L10 MnPd by SOGGA → density of electronic states g(E) within roughly 0.4 eV on either side of the Fermi level 0.557 states/eV per atom, maximum site-projected spin moment 3.618 Bohr magnetons; vs experiment: MnPd (CuAuI type, P4/mmm): ordered moment 4.4 μB (for Mn, 298 K, neutron diffraction)
BeMg3S4 in I-42m by PBEsol (remark: without LO-TO splitting) → highest-frequency Γ mode without LO–TO splitting 504 cm⁻¹
Sc3TiAu4 in P4/mmm, on the lattice of Sc3TiIr4 by HSE06 → calculated E<sub>gap</sub> 0.00 eV
Ta<sub>4</sub>GaAlC<sub>2</sub> in P-6m2 by PBEsol → bulk modulus B 207 GPa
CdGaAlSSe<sub>3</sub> in P1, +2% biaxial strain in the (001) plane by HSE06 → maximum first-shell Cd–neighbour separation r<sub>max</sub> 2.676 Å, strain along the (001) plane normal -2.299 %
HfPdAgAl in F-43m by SevenNet-0 (machine-learned potential) → heat of formation -0.51 eV atom⁻¹
Cu<sub>2</sub>HgSnS<sub>4</sub> in I-42m, -2.4% uniaxial strain along [100], other dimensions held by PBEsol → lowest ω<sub>opt</sub>(Γ) (< 0 if imaginary) 41.50 cm⁻¹
Mg<sub>2</sub>Cd<sub>2</sub>SeTe<sub>3</sub> in Amm2 by WC (remark: doubtful: it includes the strain energy of another functional's geometry) → heat of formation -0.66 eV atom⁻¹
ordered RbBr<sub>0.75</sub>I<sub>0.25</sub> in Cmmm by evGW0@r2SCAN → calculated E<sub>gap</sub> 6.64 eV
Na<sub>2</sub>CuAs in Cmcm, -2% uniaxial strain along [001] by SevenNet-l3i5 (machine-learned potential) → lowest ω<sub>opt</sub>(Γ) (< 0 if imaginary) 82.86 cm⁻¹
CdZn2In2O6 in R3m, -1.5% biaxial strain in the (11-20) plane by r2SCAN+D3(BJ)-ATM → energy relative to the unstrained structure 3.222 meV atom⁻¹, average in-plane stress (tensile positive) -2.539 GPa
Ti<sub>2</sub>Zr<sub>2</sub>BiSb in Cmcm by r2SCAN+SOC (remark: doubtful: the cell and its end members may not have kept one structure) → mixing energy relative to TiZrBi and TiZrSb in the I4/mmm structure 4.597 meV atom⁻¹
Zr2NbIr2 in Immm by r²SCAN → lowest ω<sub>opt</sub>(Γ) (< 0 if imaginary) 58.05 cm⁻¹
wurtzite gallium monoarsenide in P6<sub>3</sub>mc, -0.5% biaxial strain in the (11-20) plane by SCAN0 → calculated E<sub>gap</sub> 2.13 eV; vs experiment: unstrained GaAs (F-43m): band gap 1.42 eV (298 K, direct)
KAgSiF<sub>6</sub> in P312 by r²SCAN (remark: doubtful) → hole conductivity effective mass (directional harmonic mean) 8.585 m0
PbSnSSe in R3m, +2.4% biaxial strain in the (0001) plane by r²SCAN → V/N 27.5 Å³/atom
Nb<sub>2</sub>VRh in P4/mmm, +3% biaxial strain in the (001) plane by r²SCAN → density of electronic states g(E) within roughly 0.2 eV on either side of the Fermi level 0.871 states/eV per atom, ⟨v<sub>F</sub>⟩ 3.102 10⁵ m/s, energy relative to the unstrained structure 27.41 meV atom⁻¹, average in-plane stress (tensile positive) 8.979 GPa
La3Ag2Al in P-3m1 by r²SCAN → c-axis resistivity–mean free path product 20.86 10⁻¹⁶ Ω m²
Cd<sub>2</sub>HgZn<sub>2</sub>S<sub>5</sub> in R3m by PBEsol → elastic modulus C<sub>13</sub> 46.61 GPa, elastic modulus C<sub>33</sub> 121.3 GPa, elastic modulus C<sub>44</sub> 18.14 GPa, Hill-averaged Poisson ratio 0.353, polycrystalline longitudinal sound velocity 4.215 km s⁻¹, transverse sound velocity v<sub>t</sub> of the polycrystalline aggregate 2.006 km s⁻¹
Be2ZnSe3 in Cc by HSE06 → unit-cell parameter a 6.516 Å, b-axis length 11.33 Å, c-axis lattice parameter 6.501 Å, theoretical density 4.692 g/cm3, mean NN distance 2.262 Å, angle β between the conventional lattice vectors a and c 109.1 deg
In<sub>3</sub>AlAs<sub>3</sub>Sb in Pmm2 by PBEsol → lowest ω<sub>opt</sub>(Γ) (< 0 if imaginary) 38.79 cm⁻¹
zircon-type scandium orthovanadate in I4<sub>1</sub>/amd by PBEsol → heat of formation -2.98 eV atom⁻¹
GeAs<sub>2</sub>Te<sub>4</sub> in R-3m, +1.2% biaxial strain in the (0001) plane by evGW0@r2SCAN (remark: doubtful) → calculated smallest valence-to-conduction band gap at the same k-point 0.459 eV
BP in Fm-3m by r²SCAN → density of electronic states g(E) within roughly 0.2 eV on either side of the Fermi level 0.352 states/eV per atom, ⟨v<sub>F</sub>⟩ 11.72 10⁵ m/s, ΔE relative to the ZB phase 1206 meV atom⁻¹
Rb<sub>2</sub>ZrI<sub>6</sub> in Fm-3m by r²SCAN (remark: doubtful) → m<sub>e</sub>* 1.17 m0
In2O3 in P63/mmc, at 4 GPa by BLYP → calculated E<sub>gap</sub> 0.44 eV; vs experiment: In2O3 (Ia-3) at ambient pressure: band gap 2.8 eV (indirect)
KSeO<sub>2</sub>Cl in P2<sub>1</sub>/m by MGGAC (remark: doubtful) → hole conductivity effective mass (directional harmonic mean) 0.841 m0
Sr<sub>2</sub>AuCuAs<sub>2</sub> in P-6m2 by HSE06 → V/N 23.8 Å³/atom
SrZnP in C2/m, on the lattice of CaZnP by PBEsol+D3(BJ) → calculated smallest valence-to-conduction band gap at the same k-point 0.633 eV
ordered Mg<sub>0.25</sub>Zn<sub>0.75</sub>Te in P-43m, +3% biaxial strain in the (110) plane by MACE-MPA-0+D3(BJ) (machine-learned potential) → V/N 30.8 Å³/atom
copper aluminum selenide (CuAlSe<sub>2</sub>) in P4<sub>2</sub>/m by optB88-vdW → heat of formation -0.58 eV atom⁻¹
K<sub>3</sub>RbSn<sub>2</sub>As<sub>4</sub> in Cm by HSE06 → V/N 35.0 Å³/atom